Calculated properties

Formula  Space group  System  Functional  Remark  Result
Ta3Nb3V2N8  P3m1  B substituting for N (site 7 of 8), 12.5% B  rSCAN  -  near-Fermi-level density of states (DOS, window half-width ≈ 0.4 eV) 0.224 states/eV per atom
monoclinic Ge7C  C2/m, monoclinic  neutral V_Ge defect (site 1 of 5), cell size N_atoms = 32  GFN1-xTB (tight binding)  -  near-Fermi-level density of states (DOS, window half-width ≈ 0.4 eV) 0.261 states/eV per atom
orthorhombic WMoSi4  Cmme, orthorhombic  -  DFT (PBE)  -  near-Fermi-level density of states (DOS, window half-width ≈ 0.4 eV) 0.128 states/eV per atom
monoclinic Ti3CN2  C2/m, monoclinic  -  DFT (PBE)  -  near-Fermi-level density of states (DOS, window half-width ≈ 0.4 eV) 0.343 states/eV per atom
rhombohedral MoIr  R-3m, rhombohedral  neutral H_i defect, cell size N_atoms = 32  DFT (PBE)  -  near-Fermi-level density of states (DOS, window half-width ≈ 0.4 eV) 0.801 states/eV per atom
tetragonal Cu4TiP2As2  P4/mmm, tetragonal  neutral V_P defect (8-fold site), cell size N_atoms = 36  DFT (PBEsol)  -  near-Fermi-level density of states (DOS, window half-width ≈ 0.4 eV) 0.437 states/eV per atom
orthorhombic MgIn2Sn  Cmmm, orthorhombic  -  revPBE  doubtful  near-Fermi-level density of states (DOS, window half-width ≈ 0.4 eV) 0.423 states/eV per atom
rhombohedral Si2CGe  R3m, rhombohedral  neutral Ge_C defect (site 1 of 2), cell size N_atoms = 32  DFT (PBEsol)  -  near-Fermi-level density of states (DOS, window half-width ≈ 0.4 eV) 0.205 states/eV per atom
B1 ScN  -  -  DFT (PBEsol)  -  near-Fermi-level density of states (DOS, window half-width ≈ 0.4 eV) 0.041 states/eV per atom
orthorhombic ZrTi3Si8  Amm2, orthorhombic  neutral V_Si defect (next to 6 Si, 4 Ti and 2 Zr), cell size N_atoms = 36  DFT (PBE)  -  near-Fermi-level density of states (DOS, window half-width ≈ 0.4 eV) 0.316 states/eV per atom
monoclinic W2MoCrN4  Cm, monoclinic  neutral V_N defect (next to 3 Cr and 3 W), cell size N_atoms = 24  RPBE  doubtful  near-Fermi-level density of states (DOS, window half-width ≈ 0.4 eV) 0.514 states/eV per atom
rhombohedral InAu2BiSb2  R3m, rhombohedral  neutral V_Au defect (8-fold site), cell size N_atoms = 24  DFT (PBE)  -  near-Fermi-level density of states (DOS, window half-width ≈ 0.4 eV) 0.455 states/eV per atom
face-centered cubic Pt  -  neutral H_i defect, cell size N_atoms = 27  DFT (PBEsol)  -  near-Fermi-level density of states (DOS, window half-width ≈ 0.4 eV) 1.434 states/eV per atom
tetragonal FeCo8Se3S5  I4mm, tetragonal  -  DFT (PBE)  -  near-Fermi-level density of states (DOS, window half-width ≈ 0.4 eV) 0.500 states/eV per atom
tetragonal BaLaCuBO5  P4bm, tetragonal  -  DFT (PBE)  -  near-Fermi-level density of states (DOS, window half-width ≈ 0.4 eV) 0.105 states/eV per atom
hexagonal Nb5Si3  -  neutral H_i defect, cell size N_atoms = 32  DFT (PBE)  -  near-Fermi-level density of states (DOS, window half-width ≈ 0.4 eV) 0.655 states/eV per atom
monoclinic PtNi3Ge2Si2  Pm, monoclinic  Cu_Ni defect (site 6 of 6), 8.33% Cu substitution  r2SCAN+rVV10  -  near-Fermi-level density of states (DOS, window half-width ≈ 0.4 eV) 0.302 states/eV per atom
orthorhombic Sr2CuO3  Immm, orthorhombic  Y_Sr defect, 25% Y substitution  RPBE  doubtful  near-Fermi-level density of states (DOS, window half-width ≈ 0.4 eV) 0.249 states/eV per atom
hexagonal MoN  P6_3/mmc, hexagonal  As_N defect, 1 out of 16  DFT (PBEsol)  -  near-Fermi-level density of states (DOS, window half-width ≈ 0.4 eV) 0.448 states/eV per atom
trigonal NbMo3Se5Te3  P3m1, trigonal  As_Se defect (site 4 of 5), 20% As substitution  rev-vdW-DF2  doubtful  near-Fermi-level density of states (DOS, window half-width ≈ 0.4 eV) 0.455 states/eV per atom; spin polarisation in the vicinity of the Fermi level -1.72 %
monoclinic TiPdSi2  P2_1/m, monoclinic  Sn_Si defect (9-fold site), 12.5% Sn substitution  revTPSS  -  near-Fermi-level density of states (DOS, window half-width ≈ 0.4 eV) 0.516 states/eV per atom
Ba3TiNb2O9  P-3m1  -  RPBE  -  near-Fermi-level density of states (DOS, window half-width ≈ 0.4 eV) 0.242 states/eV per atom
triclinic MnSb2Se4  P-1, triclinic  neutral Sb_i defect, cell size N_atoms = 28  DFT-LDA  not the ground state; doubtful: the cell, or its vacuum, may be too small for this result  near-Fermi-level density of states (DOS, window half-width ≈ 0.4 eV) 0.167 states/eV per atom; spin polarisation in the vicinity of the Fermi level 64.45 %
cubic Ru  Fm-3m, cubic  -  DFT (PBEsol)  -  near-Fermi-level density of states (DOS, window half-width ≈ 0.4 eV) 1.009 states/eV per atom
orthorhombic Ti3MoCN3  Amm2, orthorhombic  -  DFT (PBEsol)  -  near-Fermi-level density of states (DOS, window half-width ≈ 0.4 eV) 0.358 states/eV per atom
rhombohedral Hf4WC5  R-3m, rhombohedral  neutral V_Hf defect (site 1 of 2), cell size N_atoms = 30  DFT (PBE)  -  near-Fermi-level density of states (DOS, window half-width ≈ 0.4 eV) 0.279 states/eV per atom
rhombohedral TiHfCN  R3m, rhombohedral  Zr_Hf defect (next to 6 N), 12.5% Zr substitution  DFT (PBEsol)  -  near-Fermi-level density of states (DOS, window half-width ≈ 0.4 eV) 0.279 states/eV per atom
WNbS3Te  P3m1  -  DFT-LDA  doubtful  near-Fermi-level density of states (DOS, window half-width ≈ 0.4 eV) 0.489 states/eV per atom
rhombohedral Sn2Pb3Ge5  R3m, rhombohedral  -  DFT (r2SCAN)  -  near-Fermi-level density of states (DOS, window half-width ≈ 0.4 eV) 0.105 states/eV per atom
rhombohedral Ta3NbC3  R3m, rhombohedral  P_C defect (site 2 of 3), 1 out of 12  MS2  -  near-Fermi-level density of states (DOS, window half-width ≈ 0.4 eV) 0.361 states/eV per atom
tetragonal Sr3Hf2TaO9  P4/mmm, tetragonal  Cl_O defect (site 2 of 4), 1 out of 18  DFT (r2SCAN)  doubtful: the average over energy may be far from the value at the Fermi level itself, and can even change the other way  near-Fermi-level density of states (DOS, window half-width ≈ 0.4 eV) 0.150 states/eV per atom
cubic AuAgIn  F-43m, cubic  -  AM05  doubtful  near-Fermi-level density of states (DOS, window half-width ≈ 0.4 eV) 0.357 states/eV per atom